First-principles data

Calculations on Cd₅Se₂Te₃ (No. 119) with r²SCAN+rVV10 yield an effective mass of electrons of 0.09 m0.

Calculations on Sn₄S₃Se (No. 44) with rev-vdW-DF2 (remark: doubtful: the gap is so narrow that the bands may be inverted) yield an effective mass of electrons of 0.20 m0.

With MS2, we obtain for LuAlO₃ (No. 156) an effective mass of electrons of 0.36 m0.

With PBE+D3(BJ), we obtain for AsPN₂Cl₄ (No. 8) ([010] axis strained uniaxially by +1.5%) an effective mass of electrons of 3.25 m0.

With PW91, we obtain for Sr₄GeSeTe₄ (No. 160) an effective mass of electrons of 0.27 m0.

Calculations on In₃Y₃Sc₂O₁₂ (No. 146) with PBEsol yield an effective mass of electrons of 0.39 m0.

With PBE, we obtain for GaAgCs₂Cl₆ (No. 164) an effective mass of electrons of 0.73 m0.

With PBEsol, we obtain for GaFeBi₂O₆ (No. 146) (remark: doubtful) an effective mass of electrons of 6.57 m0.

With PBEsol, we obtain for InGa2Al3N6 (Cm) (+3% uniaxial strain along [100]) an effective mass of electrons of 0.23 m0.

With PBE, we obtain for Ba₃SeTe₂ (No. 187) an effective mass of electrons of 0.54 m0.

Calculations on orthorhombic perovskite MgGeO₃ (+0.5% (001) biaxial strain) with PBEsol yield an effective mass of electrons of 0.37 m0.

Calculations on CuLiS (No. 194) (+1% (0001) biaxial strain) with PBEsol yield an effective mass of electrons of 0.14 m0.

Calculations on Al₂SeS (No. 160) with LDA yield an effective mass of electrons of 0.43 m0.

Calculations on SrCaAsI (Pmm2) (+0.5% biaxial strain in the (001) plane) with LAK yield an effective mass of electrons of 0.32 m0.

With LDA, we obtain for Zn₂MgO₃ (No. 36) (-3% (001) biaxial strain) an effective mass of electrons of 0.24 m0.

Calculations on Ba3Zr2SnO9 (Cmmm) with r2SCAN (remark: doubtful) yield an effective mass of electrons of 0.92 m0.

With rVV10, we obtain for Al₃B₄N₇ (No. 8) (at p = 6 GPa) an effective mass of electrons of 0.58 m0.

With LDA, we obtain for ScInO₃ (No. 161) (at p = 20 GPa) an effective mass of electrons of 0.43 m0.

Calculations on SnHfSrBaO₆ (No. 131) (-1.5% (001) biaxial strain) with PBEsol yield an effective mass of electrons of 0.36 m0.

Calculations on BiCuO₂ (No. 62) with PBEsol yield an effective mass of electrons of 0.83 m0.

With PBE, we obtain for defect chalcopyrite ZnGa2Te4 (I-4) an effective mass of electrons of 0.11 m0.

Calculations on dolomite-type MgCdC2O6 (R-3) (+1.8% shear strain between [1-100] and [0001]) with PBE yield an effective mass of electrons of 0.89 m0.

Calculations on monoclinic WMgO₄ (+0.8% (100) biaxial strain) with r2SCAN yield an effective mass of electrons of 2.28 m0.

With PBE, we obtain for TaCu₃Se₄ (No. 215) (in the Cu₃TaS₄ lattice) an effective mass of electrons of 1.06 m0.

With PBE, we obtain for γ-WO₃ ([100] axis strained uniaxially by -2.4%) an effective mass of electrons of 0.61 m0. In experiments on unstrained WO3 (P21/c), the electron mass is 0.9 m_e (298 K, approximate value).

With GFN1-xTB (tight binding), we obtain for MoW₃Se₈ (No. 25) an effective mass of electrons of 0.68 m0.

Calculations on rosiaite-type NiSb2O6 (P-31m) with WC yield an effective mass of electrons of 0.26 m0.

With LDA, we obtain for Ga₂SeS (No. 187) (under biaxial strain of -3.6% in the (0001) plane, other dimensions fixed) an effective mass of electrons of 0.40 m0.

With PBE, we obtain for LaLuSc2O6 (I-42m) an effective mass of electrons of 1.39 m0.

Calculations on NbTaLi₂O₆ (No. 38) (+4.5% (100) biaxial strain) with PBEsol (remark: doubtful) yield an effective mass of electrons of 2.90 m0.

With PBEsol, we obtain for SnLiKN₂ (No. 115) (under biaxial strain of +1% in the (100) plane, other dimensions fixed) an effective mass of electrons of 0.19 m0.

With PBE, we obtain for MoW₃O₁₂ (No. 25) ([010] axis strained uniaxially by -2.4%) (remark: doubtful) an effective mass of electrons of 0.24 m0.